First-principles data

ZnWO4 (P21/c) by DFT (r2SCAN) → splitting of the top two valence bands 0.52 eV
Ag₂CuF₆ (No. 14) by r2SCAN+U → nearest-neighbour Cu–F distance 1.90 Å, nearest-neighbour Ag–F distance 2.09 Å
Pd₄Cu₅Ag (No. 123) by DFT (r2SCAN) → abs. cross section per particle volume (small sphere in water, 400–700 nm) 20 μm²/μm³, abs. cross section per particle volume (small sphere in water, 700–1350 nm) 4.6 μm²/μm³
La₃In₂Al (No. 164) by DFT (r2SCAN) → absorptive part of the interband relative permittivity at 3 eV 9.9, absorptive part of the interband relative permittivity at 5 eV 5.3
ZrMn₆Ge₆ (No. 191) by DFT (r2SCAN) → nearest-neighbour Mn–Ge distance 2.51 Å, Ge–Ge nearest-neighbor distance 2.62 Å, nearest-neighbour Zr–Ge distance 2.76 Å
Y3RhCu2 (P4/mmm) by DFT (r2SCAN) → 4d-projected electron count per Y site in the occupied bands 2.2, centre of gravity of the occupied Y 4d states with respect to the Fermi energy -2.16 eV, 4d-projected electron count per Rh site in the occupied bands 8.4, centre of gravity of the occupied Rh 4d states with respect to the Fermi energy -2.41 eV, 3d-projected electron count per Cu site in the occupied bands 9.7, centre of gravity of the occupied Cu 3d states with respect to the Fermi energy -3.20 eV
BaCu₂Al₂ (No. 139) by DFT (r2SCAN) → hyperbolic bandwidth 0.00 eV, average interband contribution to Im(ε) in the 800–2500 nm range 25
Cs2MgZnF6 (R-3m) by DFT (r2SCAN) → atomic volume 15.9 Å^3/atom
Zr₂Ni₂Si (No. 15) by DFT (r2SCAN) → absorptive part of the interband relative permittivity at 3 eV 13, absorptive part of the interband relative permittivity at 5 eV 9.4
Ta₄Nb₂Si₃C₃ (No. 15) by DFT (r2SCAN) → atomic volume 13.8 Å^3/atom
Y₇Co₄InGe₁₂ (No. 83) by DFT (r2SCAN) → ΔH_f -0.68 eV per atom
KB₆ (No. 221) by DFT (r2SCAN) → abs. cross section per particle volume (small sphere in water, 400–700 nm) 11 μm²/μm³, abs. cross section per particle volume (small sphere in water, 700–1350 nm) 39 μm²/μm³
Ba₃CaFe₂O₉ (No. 194) by hybrid DFT (HSE06) → maximum magnitude of the atomic-sphere moment μ(Fe) 2.56 μ_B
SrZnOS (No. 186) by DFT (r2SCAN) → elastic shear modulus 33.5 GPa, E-modulus 86.8 GPa, lateral contraction ratio ν 0.29, ρ 4.35 g/cc, inverse volume compressibility 69.5 GPa, elastic anisotropy index Aᵁ 0.06
Ag₂PdCl₄ (No. 64) by DFT (r2SCAN) → hole effective mass along a 0.97 m_0, hole eff. mass (c direction) 1.3 m_0, m_h* along b 1.4 m_0
LiAlBr₄ (No. 82) by r2SCAN+rVV10 → electron band mass 0.42 m_0
MgPdAu₆ (No. 69) by DFT (r2SCAN) → 4d-projected local density of states at the Fermi level per eV per palladium atom 0.31, 5d-projected local density of states at the Fermi level per eV per gold atom 0.085
Cs₂PdPt₂S₄ (No. 69) by r2SCAN+rVV10 → atomic volume 26.1 Å^3/atom
CsAt₂F (No. 123) by r2SCAN+rVV10 → 5p-projected electron count per Cs site in the occupied bands 6.0, VBM-referenced center of mass of the occupied Cs 5p partial DOS -8.07 eV, 6p-projected electron count per At site in the occupied bands 4.9, VBM-referenced center of mass of the occupied At 6p partial DOS -1.92 eV, 2p-projected electron count per F site in the occupied bands 5.7, VBM-referenced center of mass of the occupied F 2p partial DOS -3.80 eV
AgPN2 (I-42d) by DFT (r2SCAN) → bulk modulus B_0 198 GPa
Y2Ni3IrP4 (P-4m2) by DFT (r2SCAN) → ΔH_f -1.04 eV per atom
RbKCdF₄ (No. 107) by DFT (r2SCAN) → hole effective mass in the ab plane 0.94 m_0
Ca2GaGeAs (P21/m) by r2SCAN+rVV10 → absorptive part of the interband relative permittivity at 3 eV 12, absorptive part of the interband relative permittivity at 5 eV 7.5
La₄NiAg₃ (No. 123) by DFT (r2SCAN) → real part of the dielectric function at 633 nm -2.1, ε″(633 nm) 15